Simulation summary

At the r2SCAN meta-GGA level, the cobalt gallium phosphide Co11Ga24P [No. 139] shows a net magnetization of 0.00 Bohr magnetons per atom. At the r2SCAN meta-GGA level, the (010) surface of Sc5In [Cmmm] (remark: on the Sc side of (010), next to Sc) shows a DFT-r2SCAN reaction barrier for NH3 dissociation from the adsorbed molecular precursor of 0.76 eV, an E_ads(dissociated NH3, adjacent fragments, r2SCAN) of -2.70 eV and a r²SCAN transition state energy for dissociative chemisorption of NH3 of -0.268 eV. According to r2SCAN meta-GGA, the (1 0 0) surface plane of copper rhodium oxide Cu2RhO5 [No. 15] has a WF of 6.40 eV. At the r²SCAN+U level, the barium zinc nickel fluoride Ba8ZnNi7F32 [No. 1] shows an incompressibility of 63 GPa. According to the study of a defect (r²SCAN, against HSE06's band edges), the point defect H_i in ordered Cs0.5Li0.5Cl [No. 129] has a formation energy of the defect with the Fermi level at mid-gap, under growth conditions that favour it of 2.29 eV. At the r2SCAN meta-GGA level, intermetallic LiPdCd3(0 1 0) surface [No. 63] shows a WF of 3.69 eV. According to r2SCAN meta-GGA, the iron aluminum silicide Fe5Al4Si [No. 12] has an incompressibility of 100 GPa. According to r²SCAN+U, the (0 1 0) surface plane of titanium vanadium oxide TiV2O6 [No. 8] has a surface energy γ of 0.84 J m-2. According to r2SCAN meta-GGA, the (1 0 3) surface plane of actinium hafnium nitride AcHf2N3 [No. 71] has a WF of 2.78 eV. At the r²SCAN+rVV10 level, Cs2GeSe4 [No. 12] shows a crystallographic density Dx of 4.36 g/cm^3, an E_compound − E_competing phases of -19 meV/atom and a cohesive energy of 3.29 eV/atom. In the lab, Cs2GeSe4 (monoclinic) shows a density of 4.34 g/cm³ (single crystal, calculated from X-ray cell). According to r²SCAN+rVV10, Ge2Te2S(1 5 1) surface [No. 36] has a surface energy γ of 0.31 J m-2. At the the study of a defect in HSE06 (with r²SCAN+rVV10's lattice and size correction) level, Ti on Ge's site in Cd2Ge2As3P [C2] shows a defect acceptor ionization energy EA − EV calculated with HSE06 of 0.76 eV and a deepest defect transition level measured from the nearer of the VBM and CBM (HSE06) of 0.08 eV. According to r²SCAN+rVV10, Pb27Ti2IrO33 [P1] has a volume per atom of 17.9 Å³ per atom. At the r2SCAN meta-GGA level, intermetallic Pd2Ga [No. 62] shows an incompressibility of 166 GPa. At the rev-vdW-DF2 level, ScCl3 [R-3] shows a net magnetization of 0.00 Bohr magnetons per atom. According to vdW-DF3-opt2, the indium gallium telluride InGa2Te3 [No. 12] has a calculated electronic band gap of an unsupported layer of 1.26 eV.